Crystal	Space group	Case	Theory	Remark	Result
diamond (carbon)	-	K substitutional, q = +1, spin state 2S = 2	r2SCAN + T-matrix	not checked against measurements; leaves out scattering by the defect's spin or reorientation	resonant frequency of phonon–defect scattering 7.4 THz
sulfur vacancy (V_S) close to the interface of single-layer MoS2 with h-BN	-	1.5 Å into the monolayer MoS2 from interface 1, total charge +1, reaction: H in the S vacancy → the vacancy + H on a nearby anion	r2SCAN+rVV10 + transition-state theory with a kT/h prefactor	one path at one site in one model; may include a change elsewhere in the stack; not checked against measurements	lg(k_f/s⁻¹), ZPE-corrected, at 125 °C -8.4; lg(k_f/s⁻¹), ZPE-corrected, at 400 °C 0.5; log10 of the reverse-reaction rate per second with zero-point vibrational energy correction, 125 °C 0.2; log10 of the reverse-reaction rate per second with zero-point vibrational energy correction, 400 °C 5.7
ruthenium	Fm-3m	aluminum replacing ruthenium at the intrinsic stacking fault on the (111) plane, bulk site taken as the zero of energy	r2SCAN (VASP)	not checked against measurements; the reference site may not be converged	segregation energy in a hexagonally stacked layer 1.1 Å from the fault centre 0.300 eV; relative energy of the site with local cubic stacking at a distance of 3.2 Å from the middle of the fault 0.077 eV; relative energy of the site with local cubic stacking at a distance of 5.4 Å from the middle of the fault -0.081 eV; relative energy of the site with local cubic stacking at a distance of 9.8 Å from the middle of the fault -0.034 eV
oxidative attack of H2O2 on the Ge–Si bond of the Ge(SiH3)(OH)2–SiH3 cluster model of SiGe in water	-	2 extra explicit H2O, [etchant] = 1 M, multistep oxidation pathway	LC-ωPBE-D3(BJ)/SMD//B3LYP-D4	this method missed its lab check	Gibbs energy change ΔG for forming the prereaction complex from the separated reactants at 25 °C 16.4 kJ/mol; Gibbs free energy change from the isolated reactants to the first intermediate, in which the bond remains intact, at 25 °C 85.4 kJ/mol; Gibbs energy of the second intermediate relative to the separated reactants (with the bond whole, 25 °C) 88.8 kJ/mol; Gibbs energy of the third transition state relative to the separated reactants (Ge-O forms, Ge-Si breaks, O-O breaks and 3 H transfers, 25 °C) 116.8 kJ/mol; ΔG_PC relative to isolated reactants (T = 25 °C) -436.7 kJ/mol